Computed values

Task: estimate the PET-OMat-S (machine-learned potential) result for Hf-site Zr (next to 4 C and 2 N) in Hf2NbCN2 (I4mm) (substitution level 1/10).
Answer: substitution energy 0.1 eV

Q: What does PET-OMAD-S+D3(BJ) (machine-learned potential) give for an isolated sheet of CdClI (P2_1/m) (layer number N = 1)?
A: The formation energy is -0.9 eV/atom.

Task: estimate the TM result for Si-site Sb (next to 4 Mo, 3 Si and 3 Ti) in titanium molybdenum silicide (Ti4Mo2Si5) (C2/c) (substitution level 1/20) (remark: doubtful: it includes the strain energy of another functional's geometry).
Answer: substitution energy 1.8 eV

Task: estimate the DFT-r2SCAN result for Al substituting for Ag in AgGaTe2 (I-42d) (1 in 8) (remark: doubtful).
Answer: substitution energy 1.3 eV

Q: What does PBEsol+U give for a (110) slab of nickel tantalum oxide (NiTaO4) (I4_1md) (9.3 Å thick film)?
A: The magnetic moment is 0.2 μB/atom.

Q: What does DFT-PBEsol give for a neutral N vacancy defect in K2NaAg3C6N6 (P-31m) (36-atom supercell, elemental reference states)?
A: The formation energy is 5.8 eV.

Task: estimate the DFT-PBEsol result for intermetallic IrCo10Ni3 (P3m1).
Answer: density of states within about 0.4 eV of the Fermi level 1.069 states/eV per atom, spin polarisation near the Fermi level -46.00 % and largest spin moment on one atom 1.768 μB

Task: estimate the DFT-PBEsol result for intermetallic Mg6LaIn2 (P4/mmm).
Answer: density of states within about 0.4 eV of the Fermi level 0.434 states/eV per atom

Q: What does DFT-HSE06 give for a (10-10) slab of intermetallic LaCuIn (P-62m) (6.4 Å thick film)?
A: The calculated band gap is 0.0 eV.

Task: estimate the SOGGA11-X result for Ca2CuAgTe2F2 (P-4m2) (remark: doubtful: it includes the strain energy of another functional's geometry).
Answer: energy of mixing from CaCuTeF and CaAgTeF in the P4/nmm structure 18.50 meV/atom

Task: estimate the DFT (LDA) result for a (010) slab of silver chromium gallium fluoride (Ag2CrGaF8) (Cmmm) (3.8 Å thick film).
Answer: largest spin moment on one atom 2.980 μB

Task: estimate the HSE03 result for a (11-20) slab of Pb4SSe2Te (R3m) (4.3 Å thick film).
Answer: calculated smallest direct gap 2.011 eV